* Mg2CuGaSe4 (space group I-4), at 6 GPa: r2SCAN meta-GGA volume per atom 22.0 Å^3/atom
* MgHfN2 (space group P3m1): HSE06 hybrid DFT single-crystal elastic constant C33 379.2 GPa, single-crystal elastic constant C44 34.76 GPa, Voigt-Reuss-Hill Poisson ratio ν_VRH 0.318, longitudinal wave speed cL in a polycrystal 6.096 km/s, transverse elastic wave velocity in the polycrystal 3.150 km/s, elastic Debye temperature θD 453.5 K